First-principles data

compound & space group & functional & result \\
\hline
La4Bi3Se & P2/c, No. 13 & r2SCAN+rVV10 & magnetic moment 0.00 μB/atom \\
BaTm2NiO5 & Immm & r2SCAN+U & ΔEf -3.20 eV atom⁻¹ \\
MoPt3 & Pmmn, No. 59 & DFT (r2SCAN) & magnetic moment 0.00 μB/atom \\
wolframite nickel tungstate & - & r2SCAN+U & minimum optical vibrational frequency 99 cm⁻¹ \\